Calculated properties

Q: What does DFT-PBE give for rutile-type silica?
A: The relative energy vs. the C2/c polymorph is 192.0 meV per atom.